β-Si3N4, Ga_{Si}, defect charge of -1 / GGA-PBEsol (remark: its small supercell probably lowers the symmetry) / distance from Ga to N (the 3 nearest N) 1.87 Å / stretching force constant between Ga and N (the 3 nearest N) 12.2 eV/Å² / distance from Ga to N (the 4th nearest N) 1.88 Å / stretching force constant between Ga and N (the 4th nearest N) 11.4 eV/Å²
BN (space group F-43m, cubic), Ga_{B}, charge-neutral / GGA-PBEsol / distance from Ga to N (the 4 nearest N) 1.78 Å / stretching force constant between Ga and N (the 4 nearest N) 21.9 eV/Å²
wurtzite GaN (space group P6_3mc, hexagonal) / GGA-PBEsol / distance from Ga to N (the 4 nearest N) 1.95 Å / stretching force constant between Ga and N (the 4 nearest N) 7.9 eV/Å²